[rev-vdW-DF2] fully dehydroxylated α-quartz SiO2(0001) (siloxane-terminated), band of the Si-O stretch of O bonded to Hf and Si (one mode per cell) at the reacting site after the step HfCl4 → HfCl3* + Cl*, lateral cell size 1.4 nm² (remark: not checked against measurements; the product may have lower forms): infrared intensity I_⊥ (per cell, field perpendicular to the surface plane) = 200 km/mol